{"formula": "Tl4HfSnF12", "sg": "P-3m1", "xc": "PBE", "remark": "doubtful: it includes the strain energy of another functional's geometry", "formation energy from the elements [eV atom⁻¹]": -2.58}
{"formula": "Au2CuSn", "sg": "Pmm2", "xc": "PBEsol", "formation energy from the elements [eV atom⁻¹]": -0.04}
{"formula": "LaAs", "sg": "F-43m", "xc": "PBE", "formation energy from the elements [eV atom⁻¹]": -1.09, "observed": "LaAs (NaCl structure, Fm-3m): formation enthalpy = -73 kcal/mol, or -1.58 eV/atom"}
{"formula": "HfSiGe2", "sg": "P-4m2", "xc": "rVV10", "formation energy from the elements [eV atom⁻¹]": 0.38}
{"formula": "Ga3Al4As7", "sg": "R3m", "case": "R3m chemical order, 43% hetero-pairs", "xc": "PBE", "formation energy from the elements [eV atom⁻¹]": -0.42}
{"formula": "RbLiNb2S6", "sg": "R32", "xc": "r2SCAN", "remark": "doubtful: it includes the strain energy of another functional's geometry", "formation energy from the elements [eV atom⁻¹]": -1.03}
{"formula": "α-BeSO4", "xc": "r2SCAN", "formation energy from the elements [eV atom⁻¹]": -1.99, "observed": "formation enthalpy = -281 kcal/mol, or -2.03 eV/atom (298 K)"}
{"formula": "MgSb2TiS6", "sg": "R3", "xc": "PBEsol", "formation energy from the elements [eV atom⁻¹]": -0.79}
{"formula": "AlB2N3", "sg": "R-3c", "xc": "rev-vdW-DF2", "formation energy from the elements [eV atom⁻¹]": -1.14}
{"formula": "GaSc3O6", "sg": "R3", "xc": "MS2", "remark": "doubtful: it includes the strain energy of another functional's geometry", "formation energy from the elements [eV atom⁻¹]": -3.18}
{"formula": "CdHgBe2S4", "sg": "P3m1", "xc": "PBE", "formation energy from the elements [eV atom⁻¹]": -0.58}
{"formula": "NbZrGeO6", "sg": "P3m1", "xc": "PBE", "formation energy from the elements [eV atom⁻¹]": -2.31}
{"formula": "TaMoN", "sg": "P3m1", "xc": "TPSS", "formation energy from the elements [eV atom⁻¹]": -0.45}
{"formula": "2H-BaMnO3", "sg": "P63/mmc", "case": "FM", "xc": "WC", "remark": "doubtful: it includes the strain energy of another functional's geometry", "formation energy from the elements [eV atom⁻¹]": -2.49}
{"formula": "Fe3Co2Ni7", "sg": "Amm2", "xc": "PBEsol", "formation energy from the elements [eV atom⁻¹]": -0.06}
{"formula": "La2PdAuSi4", "sg": "Amm2", "xc": "PBEsol", "formation energy from the elements [eV atom⁻¹]": -0.63}
{"formula": "La2YAlO6", "sg": "P3m1", "xc": "MACE-MPA-0 (machine-learned potential)", "formation energy from the elements [eV atom⁻¹]": -3.20}
{"formula": "CaAl2SnO6", "sg": "R32", "xc": "r2SCAN", "formation energy from the elements [eV atom⁻¹]": -2.78}
{"formula": "HfC", "sg": "P63mc", "xc": "LDA", "remark": "doubtful: it includes the strain energy of another functional's geometry", "formation energy from the elements [eV atom⁻¹]": -0.39, "observed": "HfC (B1, Fm-3m): formation enthalpy = -230.3 kJ/mol (298 K)"}
{"formula": "Y2HfSiO7", "sg": "Cm", "xc": "LAK", "remark": "doubtful: it includes the strain energy of another functional's geometry", "formation energy from the elements [eV atom⁻¹]": -3.69}
{"formula": "InSnPBr", "sg": "R3m", "xc": "r2SCAN+rVV10", "remark": "doubtful: it includes the strain energy of another functional's geometry", "formation energy from the elements [eV atom⁻¹]": -0.35}
{"formula": "Bi2STe2", "sg": "R3m", "xc": "PET-MAD-S 1.6 (machine-learned potential)", "remark": "doubtful: it includes the strain energy of another functional's geometry", "formation energy from the elements [eV atom⁻¹]": -0.29}
{"formula": "InGa3Al2As6", "sg": "Cm", "xc": "WC", "remark": "doubtful: it includes the strain energy of another functional's geometry", "formation energy from the elements [eV atom⁻¹]": -0.33}
{"formula": "HfTa2W2Cr", "sg": "C2/m", "xc": "PBEsol", "formation energy from the elements [eV atom⁻¹]": 0.10}
{"formula": "AlBiO4", "sg": "P3221", "xc": "PW91", "remark": "doubtful: it includes the strain energy of another functional's geometry", "formation energy from the elements [eV atom⁻¹]": -1.52}
{"formula": "Sr2RuSnO6", "sg": "I4/m", "xc": "PBE", "remark": "not the ground state", "formation energy from the elements [eV atom⁻¹]": -1.96}
{"formula": "WO3", "sg": "Imma", "xc": "PBE", "remark": "doubtful: it includes the strain energy of another functional's geometry", "formation energy from the elements [eV atom⁻¹]": -2.12, "observed": "WO3 (yellow, P21/c): formation enthalpy = -840 kJ/mol (298 K)"}
{"formula": "cubic perovskite BaRuO3", "sg": "Pm-3m", "xc": "r2SCAN", "formation energy from the elements [eV atom⁻¹]": -2.02}
{"formula": "Sr2HfSnO6", "sg": "I4/m", "xc": "r2SCAN", "formation energy from the elements [eV atom⁻¹]": -3.14}
{"formula": "NbNi4Sn", "sg": "F-43m", "xc": "PBEsol", "formation energy from the elements [eV atom⁻¹]": -0.22}
{"formula": "In4TeSe2S", "sg": "P3m1", "xc": "PBE+D3(BJ)", "formation energy from the elements [eV atom⁻¹]": -0.44}
{"formula": "GeZr2O6", "sg": "Immm", "xc": "SevenNet-0 (machine-learned potential)", "formation energy from the elements [eV atom⁻¹]": -2.52}